Calculated properties

With r2SCAN+U, Reuss's bound at 300 K, we obtain for SrMn2O3 in Immm a Reuss-averaged bulk modulus at room temperature from r2SCAN with a Hubbard U correction of 107.0 GPa.
Calculations on VO in Pmmn with DFT (r2SCAN) yield an EFM − E_min (minimum over collinear and non-collinear orders) of 455 meV per magnetic atom.
With DFT-PBEsol, we obtain for RbTe₂O₆ in C2/m, no. 12 (temperature: 300) a four-phonon scattering fraction for heat-carrying phonons at room temperature (BTE, PBEsol) of 19.0 % and a thermal-conductivity-weighted median phonon mean free path Λ50 at room temperature (Boltzmann transport, PBEsol) of 1.4 nm.
With G0W0 from r2SCAN, we obtain for Y₃O₂Cl in P6₃/mmc, no. 194 (start: r²SCAN) a G0W0 electron lifetime at 2 eV of 5.0 fs, an inelastic mean free path of electrons at 2 eV from one-shot GW of 1.7 nm, an inelastic lifetime τ of 2 eV holes in the G0W0 approximation of 1.9 fs, a hole IMFP at 2 eV (G0W0) of 0.6 nm and an inelastic mean free path of electrons at 5 eV from one-shot GW of 0.4 nm.
With hybrid DFT (HSE06), we obtain for Hg₂SO₄ in P2/c, no. 13 a calculated smallest valence-to-conduction band separation at the same k-point of 4.02 eV and a calculated band gap with SOC of 3.15 eV.
With DFT (r2SCAN), we obtain for the (111) surface plane of ScNa₄As in P4/nmm, no. 129 a surface energy σ of 0.35 J m-2.
Calculations on Al3BC in P63/mmc with hybrid DFT (HSE06) yield a ρ_calc of 2.76 g/cm^3.
With r2SCAN, from the optical spectrum, we obtain for TiVRe2 in Fm-3m a free-carrier plasma energy of 6.80 eV.
Calculations on BiGaGe2Te6 in R3 (temperature: 300) with derived from AMSET without the carriers' screening of phonons (r2SCAN's bands fitted to HSE06's, with spin-orbit coupling), and from the phonons' Boltzmann equation (r2SCAN+rVV10) yield a ZT_max (p-type, T = 600 K, κph scaled from 300 K) of 0.99.
Calculations on CuGaSi2P4 in I-4 with hybrid DFT (HSE06) yield a calculated smallest valence-to-conduction band separation at the same k-point of 1.63 eV, a calculated band gap with SOC of 1.63 eV, a ρ_calc of 3.52 g/cm^3 and an energy above the lowest-energy combination of other phases of -20 meV per atom.
With linear response in r2SCAN, we obtain for Y₃CaC₆ in R3c, no. 161 (spin-orbit: if heavy) an electron-phonon coupling constant λ of 1.75.
Calculations on the (221) surface plane of Sn₄Pt₃IrHf₄ in P4̄3m, no. 215 with DFT (r2SCAN) yield a surface energy σ of 1.89 J m-2.
With DFT (r2SCAN), we obtain for Be₇ZnO₈ in P3m1, no. 156 a ρ_calc of 3.58 g/cm^3, an energy above the lowest-energy combination of other phases of 65 meV per atom and an atomisation energy per atom of 5.92 eV/atom.
With DFT-PBEsol, we obtain for InMg₂H₂ in I4/mmm, no. 139 a ρ_calc of 3.89 g/cm^3, an energy above the lowest-energy combination of other phases of 40 meV per atom and a total density of states (TDOS) at EF of 0.18 per eV per atom.
Calculations on Ir₆VTa in Fm3̄m, no. 225 with DFT (r2SCAN) yield a ρ_calc of 20.05 g/cm^3, an energy above the lowest-energy combination of other phases of 29 meV per atom, an atomisation energy per atom of 7.52 eV/atom and a total density of states (TDOS) at EF of 0.38 per eV per atom.
Calculations on ReB2-type OsB₂ with HSE06+D3 yield a ρ_calc of 13.45 g/cm^3 and an energy above the lowest-energy combination of other phases of 19 meV per atom. Experiment gives OsB2 (orthorhombic, Pmmn) a density of 12.83 g/cm³ (theoretical density from lattice).
Calculations on KBa2HfTe5 in Cmcm with r2SCAN+rVV10 yield a heat of formation of -1.51 eV/atom.
With DFT (r2SCAN), we obtain for ScMgS₂ in R3̄m, no. 166 a shear modulus G of 59 GPa and a Young's modulus of 146 GPa.
Calculations on SnAg₂Mg in Fm3̄m, no. 225 with DFT (r2SCAN) yield a cell volume per atom of 19.5 Å³ per atom.
Calculations on ordered Cs₂Te₁.₅S₁.₅ in P1, no. 1 with DFT (r2SCAN) yield a bulk modulus of 13 GPa.
With DFT (r2SCAN), we obtain for Si a heat of formation of 0.00 eV/atom.
Calculations on Ru2BeSi in Fm-3m with DFT (r2SCAN) yield a cell volume per atom of 11.5 Å³ per atom.
With Boltzmann equation in PET-MAD, on a structure that the potential relaxed and DFT didn't, we obtain for TaLiO₂ in P6₃/mmc, no. 194 (temperature: 300) a MLIP-BTE fraction of phonon thermal conductivity arising from intermode tunneling at room temperature of 0.49 %, a MLIP-BTE ratio of four-phonon to total scattering for heat-conducting modes at room temperature of 10.5 %, a phonon mean free path at 50% cumulative lattice thermal conductivity at room temperature (BTE, machine-learning potential) of 34.2 nm, a κ_lat (a axis, 300 K, MLIP-BTE) of 30.04 W m⁻¹ K⁻¹, a κL along b at room temperature (BTE, MLIP) of 30.04 W m⁻¹ K⁻¹ and a phonon thermal conductivity along the c axis at room temperature from the BTE with an ML potential of 7.45 W m⁻¹ K⁻¹.
With Boltzmann equation in PET-MAD, on a structure that the potential relaxed and DFT didn't, with Bi's mass set to 75, we obtain for CuBiO₂ in P2₁/m, no. 11 (temperature: 300, mass of: Bi, mass: 75.0) a κC/(κP + κC) at room temperature (MLIP-based phonon BTE, mass substitution on one element) of 5.32 %, a relative contribution of four-phonon processes to the scattering of heat-carrying modes at room temperature, from the Boltzmann transport equation with a machine-learned potential and one element's atomic mass modified of 8.4 %, a phonon mean free path at 50% cumulative lattice thermal conductivity at room temperature (BTE, machine-learning potential, one element's mass changed) of 30.8 nm, a phonon BTE thermal conductivity in the a direction at room temperature from an ML potential with a modified mass for one atomic species of 5.69 W m⁻¹ K⁻¹, a BTE-calculated LTC along the b axis at room temperature using a machine-learned force field with one element assigned a different mass of 6.29 W m⁻¹ K⁻¹ and a phonon thermal conductivity in the c direction at room temperature from the Boltzmann transport equation using a machine-learned interatomic potential, with one element's mass altered of 3.92 W m⁻¹ K⁻¹.